DFT results

formula  space group  functional  result
AlBeY2BO7  P21, no. 4  DFT-r2SCAN  r2SCAN high-frequency relative permittivity 3.38
Bi3Ga4As  I-42m, no. 121  r2SCAN+rVV10  enthalpy of formation -0.1 eV/atom